Computed values

| compound | system | method | remark | maximum total ionisation cross section by electron impact [Å²] | energy of the electron-impact ionisation cross-section maximum [eV] |
|---|---|---|---|---|---|
| gaseous OsS2 | name: osmium disulfide | binary-encounter-Bethe (BEB) theory on Hartree-Fock orbitals with an ωB97M-V threshold | not checked against measurements; its ionization threshold is unsure; Hartree-Fock's electronic state may differ from DFT's | 12.1 | 64 |
| gaseous InF(OH)2 | name: fluorodihydroxoindium | binary-encounter-Bethe (BEB) theory on Hartree-Fock orbitals with an ωB97M-V threshold | not checked against measurements | 7.95 | 106 |
| gaseous Ga(O2CH)3 | name: tris(formato)gallium | binary-encounter-Bethe (BEB) theory on Hartree-Fock orbitals with an ωB97M-V threshold | not checked against measurements | 15.1 | 102 |
| gaseous WO2(OMe)2 | name: dimethoxodioxotungsten | binary-encounter-Bethe (BEB) theory on Hartree-Fock orbitals with an ωB97M-V threshold | not checked against measurements; Hartree-Fock's electronic state may differ from DFT's | 14.2 | 92 |
| gaseous BF2(NH3) | name: amminedifluoroboron | binary-encounter-Bethe (BEB) theory on Hartree-Fock orbitals with an ωB97M-V threshold | not checked against measurements | 6.57 | 96 |
| gaseous CoCl2(NHMe2) | name: dichloro(dimethylamine)cobalt | binary-encounter-Bethe (BEB) theory on Hartree-Fock orbitals with an ωB97M-V threshold | not checked against measurements; Hartree-Fock's electronic state may differ from DFT's | 16.6 | 78 |
| gaseous NbCl5(AsH3) | name: (arsine)pentachloroniobium | binary-encounter-Bethe (BEB) theory on Hartree-Fock orbitals with an ωB97M-V threshold | not checked against measurements; Hartree-Fock's electronic state may differ from DFT's | 23.2 | 70 |
| gaseous TeHEt | name: ethylhydridotellurium | binary-encounter-Bethe (BEB) theory on Hartree-Fock orbitals with an ωB97M-V threshold | not checked against measurements | 11.3 | 62 |